Simulation summary

Compound & Symmetry & Case & Method & E_surf [J/m²] \\
\hline
zinc-blende BP & F-43m & (110) surface, 4.8 Å film & PET-OMAD-S (machine-learned potential) & 2.22 \\
CoMnAs2 & Pmn21 & (100) surface, 5.2 Å film & DFT (PBE) & 1.14 \\